low-density a-InGaZnO4 (ρ = 5.24 g/cm³), O atom (bonded to 1 In, 1 Ga and 1 Zn; 3.61 Å from the defect) at an O vacancy (charge +2; the missing O was bonded to 2 In and 2 Zn; nearest metals Zn at 2.3 Å, Zn at 3.1 Å, In at 3.1 Å and In at 3.2 Å)
functional: DFT-r2SCAN
remark: not checked against measurements; a learned potential made the glass; without the cell's charged background, about 0.2 eV higher per unit of positive charge; with the core hole its sign may differ
initial-state oxygen 1s core-electron binding energy minus its mean value in the film without defects: 0.30 eV
O 1s binding energy shift in the initial-state approximation, relative to the same atom without the defect: -0.33 eV

amorphous In-Ga-Zn-O (In:Ga:Zn = 1:3:2), O atom (bonded to 1 In and 2 Ga; 3.66 Å from the defect) at interstitial H (charge +1; as a hydroxyl; nearest metals Zn at 2.4 Å, Zn at 2.5 Å, Ga at 2.6 Å, Zn at 2.7 Å and In at 2.7 Å)
functional: DFT-r2SCAN
remark: not checked against measurements; a learned potential made the glass; without the cell's charged background, about 0.2 eV higher per unit of positive charge; with the core hole its sign may differ
initial-state oxygen 1s core-electron binding energy minus its mean value in the film without defects: -0.37 eV
O 1s binding energy shift in the initial-state approximation, relative to the same atom without the defect: 0.03 eV

amorphous In-Ga-Zn oxide (In:Ga:Zn = 5:1:3), O atom (bonded to 3 In; 3.50 Å from the defect) at an O vacancy (charge +2; the missing O was bonded to 4 In; nearest metals In at 2.1 Å, In at 2.4 Å, In at 2.5 Å, In at 2.6 Å and Zn at 3.7 Å)
functional: DFT-r2SCAN
remark: not checked against measurements; a learned potential made the glass; without the cell's charged background, about 0.2 eV higher per unit of positive charge; with the core hole its sign may differ
initial-state oxygen 1s core-electron binding energy minus its mean value in the film without defects: 0.19 eV
O 1s binding energy shift in the initial-state approximation, relative to the same atom without the defect: 0.24 eV

amorphous In2O3, O atom (bonded to 3 In; 1.68 Å from the defect) at interstitial H (charge -1; as a hydroxyl; nearest metals In at 2.6 Å, In at 2.6 Å, In at 2.8 Å, In at 2.9 Å and In at 3.0 Å)
functional: DFT-r2SCAN
remark: not checked against measurements; a learned potential made the glass; it may ionize in a larger cell; metals trap two of the electrons, and in HSE06 such forms are almost never as stable as charge +1; includes a lasting rearrangement of the glass; without the cell's charged background, about 0.2 eV higher per unit of positive charge; with the core hole its sign may differ
initial-state oxygen 1s core-electron binding energy minus its mean value in the film without defects: 0.32 eV
O 1s binding energy shift in the initial-state approximation, relative to the same atom without the defect: 0.36 eV